r2SCAN meta-GGA predicts that V<sub>2</sub>Ta(10-10) surface (space group P6<sub>3</sub>/mmc) (13.1 Å thick film) has a mean density of states in a window of roughly ±0.2 eV centred on E<sub>F</sub> of 0.930 states/eV per atom. r2SCAN meta-GGA gives CuRbFCl<sub>2</sub>(100) surface (space group I4/mcm) (3.6 Å thick film) (remark: doubtful: the k-mesh, or the interpolation on it, may be too coarse) a mean density of states in a window of roughly ±0.2 eV centred on E<sub>F</sub> of 0.256 states/eV per atom. HSE06+D3 gives ZnSn<sub>4</sub>MgO<sub>6</sub> (space group Cm) a length of lattice vector a of 16.12 angstrom, a unit-cell parameter b of 5.388 angstrom, a length of lattice vector c of 4.807 angstrom, a ρ<sub>calc</sub> of 5.256 g/cc, an avg. NN distance r<sub>NN</sub> of 2.050 angstrom and a ∠(a, c) of the conventional cell of 91.84 deg. r2SCAN meta-GGA gives a substitutional Se impurity at the S site (Se<sub>S</sub>) (next to 2 Nb and 1 W) in a sheet of WNbS<sub>2</sub>Te<sub>2</sub> (1 in every 12 substituted) (remark: doubtful: the cells may differ in a second way, such as a distortion that only some of them made, so their differences needn't come from the stated change) an electron work function of 5.0 eV. r2SCAN meta-GGA predicts that the (11-20) surface of RhPtCu2 (space group R3m) (8.0 Å film) has an avg. NN distance r<sub>NN</sub> of 2.534 angstrom, a slab thickness d between the centres of the outermost atoms of 6.673 angstrom and a closest atom–atom distance of 2.489 angstrom. r2SCAN+rVV10 predicts that a substitutional Mg impurity at the Sr site (Mg<sub>Sr</sub>) in perovskite FeSrO<sub>3</sub> (1 in every 7 substituted) has a mean density of states in a window of roughly ±0.4 eV centred on E<sub>F</sub> of 0.167 states/eV per atom, a spin polarization ratio near the Fermi energy of 11.47 %, a M<sub>tot</sub> per cell of 27.46 μ_B and a highest spin moment of any atom of 3.320 μ_B. DFT-LDA gives a neutral Ga-on-Al antisite (site 2 of 4) in Ga3Al5As8 (space group Pmm2) (64-atom cell, from the pure elements) (remark: doubtful: it includes the strain energy of another functional's geometry) an energy of formation of 0.4 eV. r2SCAN+SOC predicts that a substitutional Pb impurity at the Si site (Pb<sub>Si</sub>) (site 5 of 6) in SnSi<sub>6</sub>C<sub>2</sub>Ge<sub>5</sub> (space group R3m) (1 in every 18 substituted) has a mean density of states in a window of roughly ±0.4 eV centred on E<sub>F</sub> of 0.060 states/eV per atom. r2SCAN+rVV10 gives a substitutional Sn impurity at the Ga site (Sn<sub>Ga</sub>) in Al<sub>2</sub>GaBN<sub>4</sub> (space group I-4) (1 in every 5 substituted) (remark: doubtful: the moment doesn't fit the electron count, so bands are partly filled on this k-mesh) a M<sub>tot</sub> per cell of 0.556 μ_B and a highest spin moment of any atom of 0.045 μ_B. HISS predicts that Co<sub>3</sub>FeY<sub>2</sub>(10-10) surface (space group P6<sub>3</sub>/mmc) (4.4 Å thick film) (remark: doubtful: the cells may be in different spin or electronic states, so their differences needn't come from the stated change) has an electron work function of 2.8 eV. r2SCAN meta-GGA gives Au<sub>2</sub>Ba<sub>8</sub>P(100) surface (space group C2/m) (13.2 Å thick film) an electron work function of 2.4 eV. HSE06 hybrid DFT gives ReNbS<sub>2</sub>Te<sub>2</sub>(110) surface (space group Imm2) (5.1 Å thick film) an ionization energy of 5.2 eV. DFT-LDA gives a neutral La vacancy in La2SeF2Cl2 (space group R-3m) (28-atom cell, from the pure elements) (remark: doubtful: it includes the strain energy of another functional's geometry) an energy of formation of 10.1 eV. vdW-DF-cx predicts that Mg<sub>4</sub>Sr(001) surface (space group I4/m) (10.6 Å thick film) has an electron work function of 2.4 eV. HSE06 hybrid DFT gives AlInPAs (space group Cm) a formation energy of -0.5 eV atom⁻¹. PBEsol+D3 gives a (100) surface slab of ZnHgS<sub>2</sub> (thickness ≈ 10 Å, indices referred to the ordered cell, Se substituted for the outermost S) a CBM depth below vacuum of 4.2 eV.